Calculated properties

[r²SCAN] CaPt3O6 (021) surface (Cmmm, #65): valence band maximum below the vacuum level = 5.21 eV
[HSE] BaBi2O6 (P-31m, #162): E_form = -1.32 eV/atom
[HSE] ordered ZnTe0.5S0.5 (I-42d, #122): calculated band gap Eg = 2.58 eV [measured: ZnTe0.5S0.5 (alloy): band gap = 2.36 eV]
[r²SCAN] La2Lu3YMoSb2 (P-6m2, #187): highest magnetic moment on any atom = 0.31 μB, magnetic polarization J = 0.01 T, Fermi-level spin polarization magnitude = 5 %
[r²SCAN] CuPt3O4 (Pm-3n, #223) (remark: the magnetic order is undecided): net magnetic moment μ = 0.02 μB/atom
[the study of adsorption in HSE06 (starting from r2SCAN's structures)] Sr2Bi2O5 (100) surface (P21/m, #11): HSE06 ΔE_ads(H) = 0.64 eV
[r²SCAN] Ni7Pt4Te (Immm, #71): cell volume per atom = 14.2 Å³/atom
[r²SCAN] FeCo2Si3 (103) surface (P212121, #19): specific surface energy = 2.07 J m-2
[r²SCAN] Eu4Hf13N21 (P3): cell volume per atom = 14.0 Å³/atom
[r²SCAN] Nb12WC13 (R-3, #148): net magnetic moment μ = 0.00 μB/atom
[RPA, on RPBE's structures] NiZrTe2 (0001) surface (P3m1, #156), sites: 2: CO adsorption energy (RPA) = 0.10 eV
[r²SCAN] Zr2N2Po (I4/mmm, #139): modulus of elasticity in shear = 43 GPa, E = 114 GPa
[r2SCAN+rVV10] LiZn6AlO8 (Pmn21, #31): mass per unit volume = 5.11 g cm⁻³, decomposition energy ΔEd (compound minus competing phases) = 13 meV atom⁻¹, cohesive energy per atom = 4.38 eV/atom
[r²SCAN] Ta4Co3Au2 (I4/mcm, #140): modulus of elasticity in shear = 62 GPa, E = 169 GPa
[r2SCAN+rVV10] CsAuSn14Te14 (I4/m, #87): mass per unit volume = 6.58 g cm⁻³, decomposition energy ΔEd (compound minus competing phases) = 53 meV atom⁻¹, cohesive energy per atom = 3.22 eV/atom, density of states at the Fermi energy = 0.23 per eV per atom
[HSE] Zn2GaF7 (P-1): calculated Eg (direct) = 6.64 eV, calculated energy gap including spin-orbit interaction = 6.60 eV
[r²SCAN] SrNbCN (Pmmn, #59): cell volume per atom = 16.0 Å³/atom
[r²SCAN] Ba2GaNbO6 (11-22) surface (P63/mmc, #194): specific surface energy = 1.25 J m-2
[r²SCAN] CdGa2SnN4 (I-4, #82): net magnetic moment μ = 0.00 μB/atom
[HSE06+D3] AuBSe2 (I-42d, #122): E_form = 0.02 eV/atom
[r²SCAN] Sc6Mg6ReAu11Sn12 (Pm, #6): decomposition energy ΔEd (compound minus competing phases) = 66 meV atom⁻¹, cohesive energy per atom = 3.87 eV/atom, density of states at the Fermi energy = 0.47 per eV per atom
[r2SCAN+rVV10] KY2Ge2Te2 (R-3m, #166): mass per unit volume = 5.13 g cm⁻³, decomposition energy ΔEd (compound minus competing phases) = 87 meV atom⁻¹, cohesive energy per atom = 4.42 eV/atom, density of states at the Fermi energy = 0.31 per eV per atom
[HSE] Ba3In(BO3)3 (R-3, #148): net magnetic moment μ = 0.00 μB/atom
[HSE] HgIn2(P2S6)2 (P2, #3): calculated band gap Eg = 2.20 eV
[r2SCAN+rVV10] T2-MgAl2C2 (P-3m1), (01-11) surface: specific surface energy = 1.78 J m-2
[r²SCAN] Ti3NbC4 (Cmmm): ΔE_H* (r2SCAN) = -0.41 eV
[SCAN] AlW2O6 (P42/mnm, #136): net magnetic moment μ = 0.00 μB/atom
[r2SCAN+rVV10] AgTaWS4 (Cmcm, #63): E_form = -0.88 eV/atom
[r2SCAN+rVV10] CdBeTe2 (Pca21, #29): cell volume per atom = 27.8 Å³/atom
[r2SCAN+rVV10] NaSbSe2 (102) surface (P21/c, #14): specific surface energy = 0.34 J m-2
[GGA-PBEsol] NiSi2 (Fm-3m, #225), H interstitial: E_bind (single H interstitial) = -1.30 eV, ΔV on adding one H atom = -0.3 Å3, total magnetic moment of the cell with one extra H atom relative to the pristine cell = 0.00 μB
[r²SCAN] ordered Hf0.5Ti0.5F3 (Fm-3m, #225): calculated band gap Eg = 0.73 eV